Within HSE06, F_i in an m-HfO2(010) stack between TiN(001) electrodes with 7.5 O/nm² in excess (0.6 Å from the terminating plane of the electrode at interface 1, density per area 9.4×10¹³ cm⁻²) (remark: one site in one model) is found to have a number of electrons donated to the metal gate by the defect, Bader partitioning of -0.91 and a Bader partial charge of F of -0.81 e.